Task: estimate the PET-MAD, by heating in classical dynamics result for W₂MoAu₂Si₅ (space group Pmmn, orthorhombic) (temperature: 800).
Answer: temperature of the first symmetry change of the time-averaged structure in molecular dynamics with a universal interatomic potential 125 K